ordered Hf<sub>0.5</sub>Zr<sub>0.5</sub>O<sub>2</sub> (Pc, No. 7), defect pair of F replacing O and Si replacing Hf, polar orthorhombic phase, Hf and Zr in alternate (001) planes, charge -1, at a 4-fold site of O, C1 symmetry, atom: the defect's Si, with 3 O as neighbours by r2SCAN meta-GGA => largest eigenvalue of the on-site force-constant matrix (all other atoms held fixed) 21.4 eV/Å², on-site force constant along the intermediate principal axis (all other atoms fixed) 16.6 eV/Å², lowest eigenvalue of the single-atom Hessian (all other atoms frozen) 13.2 eV/Å²
a-MgSiO<sub>3</sub>, reaction Mg-O + NH3 → Mg-NH2 + H-O of one molecule with one Mg-O bond, one 1.88 Å Mg–O bond selected for low product energy, attacked Mg with 4 O neighbours, leaving O with 1 Si and 2 Mg neighbours at 118° and 119° to the bond by r²SCAN+rVV10 (remark: this method missed its lab check on reaction energies; a learned potential made the glass; other bonds change too; the search is unsure in glasses with a metal; the attacked bond doesn't fully break) => product-state energy with the free molecule plus empty glass as the zero of energy (negative = more stable) -0.56 eV
monocation [Mg(C<sub>3</sub>H<sub>3</sub>O<sub>4</sub>)(H<sub>2</sub>O)<sub>4</sub>]⁺ in water solution, octahedral, singlet, ligand bound by 2 carboxyl O, protonated at carboxyl O; ligand, in any protonation state: malonate by B3LYP-D4/C-PCM with no outer waters => largest harmonic wavenumber 3841 1/cm
gas-phase reaction Ru(C2H5)Cp(CO) + Si(NH2)(OSiH3)3 → RuH(NHSi(OSiH3)3)(C2H5)Cp(CO), second reactant: a molecular model of an amino group on oxide; surface modeled: silicon oxynitride by r²SCAN-D4//ωB97X-D3(BJ) (remark: not checked against measurements; a species has a lower, rearranged form) => enthalpy of reaction at 298 K 25.6 kJ mol⁻¹
H interstitial near where Al<sub>2</sub>SiO<sub>5</sub> meets the (0001) face of GaN, amorphous Al<sub>2</sub>SiO<sub>5</sub> side of interface 1, 5.0 Å in, GaN Ga face (0001), bonds to 1 O when q = +1, to 1 Si when q = -1 by HISS (remark: one site in one model; the H stays a proton, with its electrons on the stack's own atoms; the same calculation in HSE06 missed its lab check) => spacing of the (q/q−1) and (q+1/q) charge transition levels, U_eff = ε(q/q−1) − ε(q+1/q), at q = 0 -4.50 eV
quartz (SiO<sub>2</sub>) (P3<sub>2</sub>21, No. 154), defect pair of Mg replacing Si and a Li interstitial, charge 0, spin 1/2, about C1 symmetry, nucleus: Li with 4 O at 1.87 to 2.07 Å and 1 Mg at 2.60 Å, part of the defect, 4.0 Å from the atom with the most spin by HSE06 hybrid DFT => contact hyperfine coupling to the lithium-7 nucleus -0.18 MHz, anisotropic ⁷Li hyperfine constant b (A∥ = a + 2b) 0.41 MHz, nuclear quadrupole coupling constant of lithium-7 -0.18 MHz, net unpaired spin inside the atomic Voronoi polyhedron 0.000 electrons
monoclinic HfO<sub>2</sub>, defect pair of F replacing O and In replacing Hf, charge +1, spin 1/2, on the O site with 3 Hf at a mean 2.08 Å, about C1 symmetry, nucleus: Hf with 7 O at 2.04 to 2.26 Å, 2.26 Å from the atom with the most spin by HSE06 hybrid DFT (remark: the isotropic part lacks core polarization) => ¹⁷⁷Hf isotropic hyperfine parameter a<sub>iso</sub> -13.1 MHz, ¹⁷⁷Hf anisotropic hyperfine parameter b (A∥ = a + 2b) -0.63 MHz
a-SnO<sub>2</sub>, one H2O molecule, most favorable site in one cell, center to nearest glass atom 1.91 Å before insertion, shortest contact after insertion 1.34 Å for H–O, no thermal motion by r²SCAN+rVV10 (remark: a learned potential made the glass; for the intact gas, which may also react with the glass) => 7th highest harmonic normal-mode frequency of the gas species with the glass network fixed 510 1/cm, 8th highest harmonic normal-mode frequency of the gas species with the glass network fixed 360 1/cm, 9th highest harmonic normal-mode frequency of the gas species with the glass network fixed 260 1/cm
(001)-oriented polar orthorhombic ZrO<sub>2</sub> (space group Pca2_1) between short-circuited titanium-terminated TiN(111) electrodes, 8 cation planes thick, rock-salt TiN strained to fit the film, abrupt single-domain model, polarization counted from cubic fluorite, with 1/2 H added for each outermost cation at its top interface, polarized away from the top interface by r²SCAN+rVV10 (remark: not checked against measurements; includes any change in the interface's reconstruction) => H incorporation energy at the interface vs. the stoichiometric interface and H<sub>2</sub> at 0 K (uncorrected) -0.70 eV per H added
isolated Co adatom on an unsupported 1T-HfS<sub>2</sub> monolayer by rev-vdW-DF2 (remark: its spin or shape changed in this method; such values missed their lab check) => (+1/+2) double donor level above the valence band -0.49 eV, (+1/+2) double donor level below the conduction band 1.72 eV, defect level ε(+2/+1) with respect to the vacuum level -7.01 eV
amorphous InGaZnO4, Zn atom (neighbours O at 1.96, 1.99, 2.12 and 2.43 Å; H at 1.62 Å; nearest metal Ga at 2.78 Å; 1.62 Å from the defect) at an O vacancy with one H 2.1 Å away (charge -1; as H on metal; the missing O was bonded to 1 Ga and 2 Zn; the metals nearest to the vacant site are Zn at 1.4 Å, Ga at 1.6 Å, Zn at 2.8 Å, Zn at 3.4 Å and Zn at 3.6 Å) by r²SCAN ΔSCF (remark: not checked against measurements; a learned potential made the glass; metals trap two of the electrons, and in HSE06 such forms are almost never as stable as charge +1; without the cell's charged background, about 0.2 eV higher per unit of positive charge) => Zn 2p core-level shift (CLS) from the mean Zn binding energy in the pristine film -0.42 eV
NiCl at Ni-terminated Ni<sub>2</sub>Si(100) (δ phase, b < a < c axis convention) precovered by 13.4 Si per nm², slab cell with a surface area of 1.05 nm² by RPBE//rev-vdW-DF2 (remark: the same calculation in rev-vdW-DF2 missed its lab check on clean surfaces) => formation energy relative to Ni(s), HCl(g) and H<sub>2</sub>(g) -0.99 eV, change in adsorption energy relative to the clean surface (positive = weaker binding) 0.03 eV